Compound; Space group; Case; Theory; Remark; Static permittivity; observed
BaWS4; No. 141; -; DFT-r2SCAN; -; 8.5; -
MgGa2Se2Te2; No. 5; (100) in-plane biaxial strain of +1%; DFT-r2SCAN; -; 9.6; -
CaPb2F6; No. 71; in the unit cell of SrPb2F6; DFT-PBEsol; -; 28.5; -
MgLa2SiO6; No. 87; (001) in-plane biaxial strain of +1.2%; DFT-PBEsol; -; 27.8; -
Ba2Mg2TeSe3; No. 6; -; DFT-PBEsol; -; 16.0; -
SrCaNCl; R3m; -; DFT-PBEsol; -; 14.6; -
RbMgSb; No. 129; under 1.5 GPa pressure; DFT-PBEsol; doubtful; 11.5; -
AgBa2TlI6; No. 146; -; DFT-r2SCAN; -; 9.5; -
R-Nb2O5; No. 12; shear strain of +5.4% between the [010] and [001] directions; DFT-PBEsol; -; 24.9; unstrained Nb2O5 (amorphous): static permittivity = 40
SrAl2Te4; No. 125; -; DFT-r2SCAN; -; 10.4; -
CdGa2O4; No. 111; (001) in-plane biaxial strain of -1.2%; DFT-r2SCAN; -; 7.6; -
CuInGeS4; No. 82; in the unit cell of CuInSiS4; DFT-PBEsol; doubtful; 10.7; -
Sr2ZnO2Cl2; No. 12; -; r2SCAN+D3(BJ)-ATM; -; 10.5; -
CsNaS; No. 187; -; DFT-PBEsol; -; 12.4; -
Hf2CN4; No. 164; -; DFT-PBEsol; -; 17.5; -
ordered Sr0.8Ca0.2S; No. 139; -; DFT-PBEsol; -; 12.2; -